{"formula": "carbon dangling bond with three silicon back bonds near the interface between SiO₂ and the polar surfaces of 4H-SiC", "case": "at a depth of 1.0 Å in 4H-SiC, measured from interface 2 between its C face (0001̄) and SiO₂", "xc": "HSE06", "remark": "one site in one model; this method missed its lab check", "isotropic C1̄3 HFC of the atom with the most spin, q = 0 [MHz]": 101.3}
{"formula": "C_O accompanied by added H near the interface of an a-SiO₂ layer on a-InGaZnO₄ (model #2)", "case": "1.7 Å deep in a-SiO₂, measured from interface 1", "xc": "HSE06", "remark": "one site in one model; this method missed its lab check", "isotropic C1̄3 HFC of the atom with the most spin, q = 0 [MHz]": 67.2}